First-principles data

formula, system, method, remark, "domain-wall step barrier through the defect, easier direction [eV]", "activation energy of the single wall step that crosses the defect, taken in the harder direction [eV]", "ΔE_barrier for the DW to pass the defect, overall, easier direction [eV]", "maximum cumulative energy rise as the domain wall passes the defect, harder direction [eV]"
C_N at the 180° (21-30) domain wall in wurtzite AlN, "IDB* with kinks every 2½ cells, wall stepping by motion of these kinks, +4% biaxial strain perpendicular to the polar axis, charge state -1, one defect per 83 Å² of wall area", LDA on r2SCAN+rVV10 geometries, "not checked against measurements; uncorrected for its images' field, which can attract the wall", 0.446, 0.448, 0.671, 0.681
Hf_Al at the 180° (10-10) domain wall in wurtzite AlN, "zigzag inversion domain boundary IDB*, +2% biaxial strain in the basal plane, charge state +1, one defect per 93 Å² of wall area, wall kept planar as it moves", PBEsol on r2SCAN+rVV10 geometries, "not checked against measurements; uncorrected for its images' field, which can attract the wall", 2.044, 2.079, 2.362, 2.403
N vacancy at the 180° domain wall on (11-20) in wurtzite AlN, "armchair domain wall, defect charge +1, wall area per defect 107 Å², moving as a flat plane", PBEsol on r2SCAN+rVV10 geometries, "not checked against measurements; uncorrected for its images' field, which can attract the wall", 1.669, 1.669, 2.091, 2.107
vacant O site at the 180° domain wall lying in the (100) plane of the polar o-phase (Pca2₁) of Hf0.5Zr0.5O2, "DW with no tetragonal-mode reversal or polar-layer shift, alternating (001) cation planes, charge state 0, 3-coordinate O site at (0.25, 0.75, 0.25) of the nonpolar parent, 51 Å² of DW per defect, DW migration with O kept inside its cation tetrahedron", LDA on r2SCAN+rVV10 geometries, not checked against measurements; the wall slides freely from some places; the fixed cell favours places midway through a step; depends on the cell's width, 0.038, 0.042, 0.382, 0.389